We ran r²SCAN+rVV10 on the (130) surface plane of Sb2SnZn2 (Cmcm, no. 63) and found that its E_vac − EF is 4.15 eV.